Computed values

monoclinic Na2CuAg3Cl6 (space group C2, #5) by B3PW91 -> computed band-gap energy 3.07 eV
tetragonal Pd2AuCu3 (space group P4/mmm, #123) by DFT-HSE06 -> computed band-gap energy 0.00 eV
trigonal CdHg2Te3 (space group P3m1, #156) by B3LYP -> computed band-gap energy 0.49 eV
tetragonal AlGa2PAs2 (space group I-4m2, #119) by DFT-PBEsol -> average volume per atom 21.8 A^3/atom